DFT results

PBEsol run on LiZn₂O₃ in C2/c, monoclinic, [010] axis strained by -2.4%, remaining dimensions unchanged finished: elastic strain energy = 3.699 meV atom⁻¹, σ (uniaxial, tension positive) = -5.811 GPa
EAM (force field) run on Pt₄Pd in R3̄m, rhombohedral, (0001) biaxial strain, ε = -0.8% finished: elastic strain energy = 2.154 meV atom⁻¹, average in-plane stress (tensile positive) = -2.921 GPa
PBE run on beta-NiZn in Pm3̄m, cubic, [001] axis strained uniaxially by -2.4% (remark: doubtful) finished: elastic strain energy = -0.153 meV atom⁻¹, σ (uniaxial, tension positive) = 0.360 GPa
PBEsol run on Ga₂AlAs₃ in Imm2, orthorhombic, [010] axis strained uniaxially by -0.8% finished: elastic strain energy = 0.484 meV atom⁻¹, σ (uniaxial, tension positive) = -0.855 GPa
MACE-MPA-0 (machine-learned potential) run on ZnSiN₂ in P3m1, trigonal, (0001) biaxial strain, ε = +2.25% finished: elastic strain energy = 11.93 meV atom⁻¹, average in-plane stress (tensile positive) = 7.556 GPa
PBEsol run on RbKSn₂O₃ in R3̄m, rhombohedral, (0001) biaxial strain, ε = -1% finished: elastic strain energy = 1.759 meV atom⁻¹, average in-plane stress (tensile positive) = -1.108 GPa
PBEsol run on In₄PSb₃ in Pmm2, orthorhombic, [001] axis strained uniaxially by +2.4% finished: elastic strain energy = 2.391 meV atom⁻¹, σ (uniaxial, tension positive) = 1.017 GPa
PBEsol run on Hf₂ZrTaO₈ in Amm2, orthorhombic, [010] axis strained uniaxially by -3% finished: elastic strain energy = 6.920 meV atom⁻¹, σ (uniaxial, tension positive) = -6.644 GPa
Stillinger-Weber (force field) run on Cd₂Hg₂S₃Se in P3m1, trigonal, (101̄0) biaxial strain, ε = +1% finished: elastic strain energy = 1.800 meV atom⁻¹, average in-plane stress (tensile positive) = 1.115 GPa
PBEsol run on Zn2STe in P-4m2, -3% biaxial strain in the (001) plane, other dimensions held finished: elastic strain energy = 21.49 meV atom⁻¹, average in-plane stress (tensile positive) = -4.797 GPa
PET-OMat-S (machine-learned potential) run on RuNi₂AgAl₄ in R3̄m, rhombohedral, (0001) biaxial strain, ε = +3.6% finished: elastic strain energy = 29.66 meV atom⁻¹, average in-plane stress (tensile positive) = 9.339 GPa
MACE-MPA-0 (machine-learned potential) run on AlIn₂GaN₂As₂ in P2, monoclinic, [010] axis strained by +1.6%, remaining dimensions unchanged finished: elastic strain energy = 1.642 meV atom⁻¹, σ (uniaxial, tension positive) = 1.725 GPa
PET-OMAD-S (machine-learned potential) run on FeSe, sheet, +2% biaxial strain in its plane finished: elastic strain energy = 7.299 meV atom⁻¹, mean in-plane 2D stress (positive = tensile) = 1.700 N/m
PET-OMAD-S (machine-learned potential) run on IrCuAl₂ in Cmme, orthorhombic, (010) biaxial strain, ε = +1.2% finished: elastic strain energy = 4.000 meV atom⁻¹, average in-plane stress (tensile positive) = 4.014 GPa
PBEsol run on beta-Ga₂O₃, (100) biaxial strain, ε = +3% finished: elastic strain energy = 12.96 meV atom⁻¹, average in-plane stress (tensile positive) = 6.597 GPa
PET-MAD-S 1.6 (machine-learned potential) run on Na₃Ag₂F₅ in Immm, orthorhombic, [001] axis strained by +2%, remaining dimensions unchanged finished: elastic strain energy = 1.373 meV atom⁻¹, σ (uniaxial, tension positive) = 1.590 GPa
PBEsol run on TaNbO₅ in P2/m, monoclinic, (001) biaxial strain, ε = +1.2% finished: elastic strain energy = 0.429 meV atom⁻¹, average in-plane stress (tensile positive) = 0.642 GPa
CHGNet 0.3.0 (machine-learned potential) run on Ba2TiVS6 in P-3m1, +0.75% biaxial strain in the (11-20) plane finished: elastic strain energy = 0.457 meV atom⁻¹, average in-plane stress (tensile positive) = 0.434 GPa
PET-OMAD-S (machine-learned potential) run on MgZn₂O₃ in Imm2, orthorhombic, (001) biaxial strain, ε = +1.6% finished: elastic strain energy = 1.821 meV atom⁻¹, average in-plane stress (tensile positive) = 1.492 GPa
PBEsol run on Mg₃Se₂Te in P3m1, trigonal, (0001) biaxial strain, ε = +1.5% finished: elastic strain energy = 2.371 meV atom⁻¹, average in-plane stress (tensile positive) = 0.942 GPa
PBE run on Al₃NO₃ in R3̄m, rhombohedral, [0001] axis strained by +2%, remaining dimensions unchanged finished: elastic strain energy = 5.281 meV atom⁻¹, σ (uniaxial, tension positive) = 8.964 GPa
EAM (force field) run on FeCoPdNi in Pmmm, orthorhombic, [100] axis strained uniaxially by -3% finished: elastic strain energy = 2.294 meV atom⁻¹, σ (uniaxial, tension positive) = -1.791 GPa
PET-OMAD-S+D3(BJ) (machine-learned potential) run on YSeH in P-6m2, -1.2% uniaxial strain along [11-20] finished: elastic strain energy = 1.246 meV atom⁻¹, σ (uniaxial, tension positive) = -2.177 GPa
PBEsol run on rock-salt SrS, +3.6% biaxial strain in (110), no Poisson relaxation finished: elastic strain energy = 23.52 meV atom⁻¹, average in-plane stress (tensile positive) = 3.914 GPa
PET-MAD-S 1.6 (machine-learned potential) run on TiRuIrAl in P4mm, tetragonal, [001] axis strained uniaxially by -1.5% finished: elastic strain energy = 3.326 meV atom⁻¹, σ (uniaxial, tension positive) = -5.377 GPa
PET-MAD-S 1.6 (machine-learned potential) run on MgZnO₂ in R3m, rhombohedral, (101̄0) biaxial strain, ε = +2% finished: elastic strain energy = 5.670 meV atom⁻¹, average in-plane stress (tensile positive) = 3.855 GPa
r2SCAN run on BaPbSn2O6 in Amm2, +1% biaxial strain in the (001) plane finished: elastic strain energy = 2.699 meV atom⁻¹, average in-plane stress (tensile positive) = 3.048 GPa
rigid-ion Morse (force field) run on ZnSnO₃ in R32, rhombohedral, (0001) biaxial strain, ε = +1% finished: elastic strain energy = 2.155 meV atom⁻¹, average in-plane stress (tensile positive) = 3.040 GPa
EAM (force field) run on Ti₃MoAl₈ in Imm2, orthorhombic, [100] axis strained uniaxially by -2% finished: elastic strain energy = 0.837 meV atom⁻¹, σ (uniaxial, tension positive) = -0.800 GPa
PBE+D3(BJ)-ATM run on AlN in F-43m, +2% biaxial strain in the (111) plane finished: elastic strain energy = 12.36 meV atom⁻¹, average in-plane stress (tensile positive) = 9.134 GPa
GFN1-xTB (tight binding) run on Bi₂Te₃ in R3̄m, rhombohedral, (0001) biaxial strain, ε = +1.6% finished: elastic strain energy = 2.054 meV atom⁻¹, average in-plane stress (tensile positive) = 0.652 GPa
PBE run on InGaPSb in Pmm2, orthorhombic, +2.4% biaxial strain in (100), no Poisson relaxation finished: elastic strain energy = 11.88 meV atom⁻¹, average in-plane stress (tensile positive) = 2.731 GPa